Computed values

optPBE-vdW gives phosphorus-site tin (Sn_P) in trigonal InGaPSb (P3m1, No. 156) (1 out of 9) an energy of substitution of 1.23 eV. HSE gives Sr3As2P (P-62m) a V/N of 30.0 Å3/atom.